DFT results

A neutral Na-on-Pb antisite (site 1 of 2) in ordered K0.5Na0.5PbBr3 [No. 146] (30-site supercell, all Δμ = 0 relative to the elemental phases) was studied in DFT-r2SCAN, where its formation energy E_f equals 0.2 eV.
The neutral Zn vacancy (site 6 of 7) in Zn7S5SeTe [No. 160] (42-site supercell, all Δμ = 0 relative to the elemental phases) was studied in PET-OMat-S (machine-learned potential), where its formation energy E_f equals 3.2 eV.
Within DFT-r2SCAN, a neutral Ba vacancy (site 2 of 3) in Ba6In2O [P21/c] (36-atom cell, from the pure elements) is found to have a formation energy E_f of 0.9 eV.
Within rVV10, a neutral In-on-Se antisite (site 4 of 4) in In3Se2S [No. 156] (48-site supercell, all Δμ = 0 relative to the elemental phases) (remark: doubtful) is found to have a formation energy E_f of 2.3 eV.
The neutral Fe vacancy in iron aluminum silicide Fe4AlSi3 [No. 123] (32-site supercell, all Δμ = 0 relative to the elemental phases) was studied in DFT-r2SCAN, where its formation energy E_f equals 1.4 eV.
The neutral Zn vacancy in CsKZnSn intermetallic [No. 40] (32-site supercell, all Δμ = 0 relative to the elemental phases) was studied in DFT (LDA) (remark: doubtful: it includes the strain energy of another functional's geometry), where its formation energy E_f equals 0.7 eV.
A neutral In-on-Mg antisite in spinel magnesium indium selenide (28-site supercell, all Δμ = 0 relative to the elemental phases) was studied in DFT (LDA) (remark: doubtful: it includes the strain energy of another functional's geometry), where its formation energy E_f equals 1.5 eV.
Within r²SCAN+rVV10, the neutral O vacancy (site 1 of 4) in sigma-dinickel diphosphate [No. 14] (44-site supercell, all Δμ = 0 relative to the elemental phases) (remark: not the ground state; doubtful: it includes the strain energy of another functional's geometry) is found to have a formation energy E_f of 4.1 eV.
The neutral Ti vacancy (site 1 of 2) in ordered Hf0.2Ti0.8C [No. 12] (30-site supercell, all Δμ = 0 relative to the elemental phases) was studied in DFT-HSE06 (remark: doubtful: it includes the strain energy of another functional's geometry), where its formation energy E_f equals 10.3 eV.
Within DFT-HSE06, the neutral Si vacancy (site 2 of 6) in tin silicide SnSi6 [No. 12] (42-atom supercell, Si-rich conditions) (remark: doubtful: it includes the strain energy of another functional's geometry) is found to have a formation energy E_f of 4.1 eV.
A neutral Cu interstitial in In6AlAs5Sb2 [P1] (28-atom cell, from the pure elements) was studied in PET-OMat-S (machine-learned potential), where its formation energy E_f equals 1.1 eV.
The neutral W vacancy (site 1 of 2) in W2Ru3Co3 intermetallic [No. 187] (24-site supercell, all Δμ = 0 relative to the elemental phases) was studied in DFT (LDA) (remark: doubtful: it includes the strain energy of another functional's geometry), where its formation energy E_f equals 4.4 eV.